When AlI3 on the Al/Ir-terminated IrAl(110) surface at an initial Ir adatom coverage of 15.6 nm⁻² (in-plane cell area 1.02 nm²) is calculated with rev-vdW-DF2 (remark: a bond is so stretched that an adsorbate may be little more than its pieces; an adsorbed state may be short-lived; it may split as it lands), the d(Al_ads–Ir_surf), shortest is 2.38 angstrom, the d(I_ads–Ir_surf), shortest is 2.68 angstrom and the longest aluminum-iodine bond length in the adsorbate is 2.67 angstrom.